DFT results

At the PBEsol on HSE06 geometries level, interstitial Fe in alpha-Al2O3 (space group R-3c) (charge -1, spin 1/2, about C1 symmetry) (remark: this charge is never the stable one) shows a net spin on all the Al atoms of -0.05 electrons, a net spin on all the Fe atoms of 0.99 electrons and a net spin on all the O atoms of 0.06 electrons.